Simulation summary

crystal, space group, measured, functional, remark, result
LiI, Fm-3m, band gap 6.1 eV (NaCl structure), GW (G0W0@PBE), -, theoretical band gap 5.92 eV
fluorite-type CoSi2, Fm-3m, -, PBE+rVV10L, -, lowest optical phonon at the zone centre (negative if imaginary) 329.6 cm⁻¹
TaNbCN, Pmm2, -, DFT-PBEsol, -, "density of states within about 0.2 eV of the Fermi level 0.527 states/eV per atom; mean Fermi velocity 3.725 10⁵ m/s; shear modulus (Hill average) 196.2 GPa; Young's modulus (Hill average) 489.3 GPa; Drude plasma energy (mean over directions) 4.599 eV; resistivity times mean free path, ρλ (mean over directions) 10.01 10⁻¹⁶ Ω m²"
hexagonal close-packed Re, -, -, DFT-PBEsol, without LO-TO splitting, highest zone-center phonon frequency 116 cm⁻¹